* Ga2SeTe2, freestanding sheet: DFT-PBE DOS within ~0.2 eV of EF 0.374 states/eV per atom
* Mo2Si (I4/mcm): DFT-PBEsol DOS within ~0.2 eV of EF 0.759 states/eV per atom
* W (Im-3m): DFT-r2SCAN DOS within ~0.2 eV of EF 0.392 states/eV per atom, Fermi-surface average of vF 8.519 10⁵ m/s, energy relative to fcc -556.8 meV/atom
* Bi2TiScO6 (Amm2, orthorhombic): AM05 DOS within ~0.2 eV of EF 0.296 states/eV per atom
* HfTe2 (P-3m1, trigonal): DFT (LDA) DOS within ~0.2 eV of EF 0.315 states/eV per atom, Fermi-surface average of vF 5.567 10⁵ m/s
* AgCu2Sn (Fm-3m, cubic), under biaxial strain of +4.5% in the (111) plane, other dimensions fixed: LDA (VWN) DOS within ~0.2 eV of EF 0.254 states/eV per atom, Fermi-surface average of vF 10.16 10⁵ m/s
* TaMoTe4, freestanding sheet: DFT-PBE DOS within ~0.2 eV of EF 0.346 states/eV per atom
* PdPt2 (P6_3/mmc, hexagonal): DFT-PBE DOS within ~0.2 eV of EF 1.929 states/eV per atom